At the DFT-r2SCAN level, a (011)-oriented surface of monoclinic CoGeAs in P21/c, no. 14 shows a work function of 4.61 eV. According to DFT-r2SCAN, a (0001)-oriented surface of hexagonal Al2W3N6 in P63/mcm, no. 193 has a work function of 3.43 eV. At the DFT-r2SCAN level, a (107)-oriented surface of tetragonal Sc3Ag2Zn2 in I4/mmm, no. 139 shows a work function of 3.86 eV. At the DFT-r2SCAN level, a (110)-oriented surface of antiperovskite Sc3InN in Pm-3m, no. 221 shows a work function of 2.79 eV. According to DFT-r2SCAN, a (01-12)-oriented surface of trigonal Al2Ti4N3 in P-3m1, no. 164 has a work function of 3.38 eV. At the DFT-r2SCAN level, a (131)-oriented surface of monoclinic Sc4TaC4 in C2/m, no. 12 shows a work function of 3.08 eV. At the DFT-r2SCAN level, a (001)-oriented surface of orthorhombic Zr4BN2 in Cmcm, no. 63 shows a work function of 3.52 eV. At the DFT-r2SCAN level, a (010)-oriented surface of monoclinic ScTi5N3 in C2/m, no. 12 shows a work function of 3.02 eV. At the DFT-r2SCAN level, the (001) surface of Ta6W7InSb2 in P4/mmm shows a work function of 3.36 eV. According to DFT-r2SCAN, a (101)-oriented surface of orthorhombic ErRh3Ge2 in Imma, no. 74 has a work function of 4.63 eV. According to DFT-r2SCAN, a (112)-oriented surface of tetragonal Li2Rh2ZnAl2Si in P-4m2, no. 115 has a work function of 4.24 eV. According to DFT-r2SCAN, a (001)-oriented surface of orthorhombic TaSn2 in Fddd, no. 70 has a work function of 4.35 eV.